Simulation summary

Compound; Space group; System; Method; Result
VCrB2; Amm2; 3 + 3 superlattice; PET-OMat-S (machine-learned potential); mean atomic volume 8.7 Å³/atom
CuAl4; C2/m; -; r²SCAN; formation enthalpy -0.04 eV/atom
Hf2Ta2InGa; P2/c; 2 + 2 superlattice; r²SCAN; "average distance from Ta to its 10 nearest neighbors 2.959 Å; average distance from Hf to its 10 nearest neighbors 3.010 Å"
LaYIr2Zn; Pmmm; 1 + 1 superlattice; GGA-PBEsol; formation enthalpy -0.65 eV/atom
MoWFe6; C2/m; 2 + 2 superlattice; GGA-PBEsol; "N(E) within ~0.4 eV of EF 0.979 states/eV per atom; spin polarisation near the Fermi level -10.39 %; maximum local spin moment 2.346 μ_B"
TiCl2I2; Cmmm; -; HSE06+D3; mean atomic volume 31.4 Å³/atom
Cr3Co; Pm-3n; -; MS0; mean atomic volume 11.0 Å³/atom
Ga2PSb; C2/m; -; HSE06; calculated band-gap energy 0.00 eV